Computed values

DFT-r2SCAN run on Ir-In-Sn compound Ir5In2Sn5 (No. 107), point defect Zn_In, 1 in every 6 substituted finished: lattice constant a = 8.578 Å, lattice constant c = 6.445 Å, mean distance from the doped site to its 10 nearest neighbours = 2.954 Å, change in volume per atom = -0.749 %